compound; symmetry; theory; result
orthorhombic Lu₃Pt₃InSn₂; No. 38; r2SCAN; "ρ 12.96 g/cc; ⟨d_NN⟩ 2.838 Å; unit-cell parameter a 3.837 Å; unit-cell parameter b 13.02 Å; length of lattice vector c 7.501 Å; mean bond length at the Sn site for 4-fold coordination 2.768 Å"
trigonal Ga₆As₅N; No. 157; r2SCAN; "ρ 5.481 g/cc; ⟨d_NN⟩ 2.242 Å; unit-cell parameter a 6.675 Å; length of lattice vector c 6.335 Å; mean bond length at the N site for 4-fold coordination 2.008 Å; mean bond length at the As site for 4-fold coordination 2.451 Å"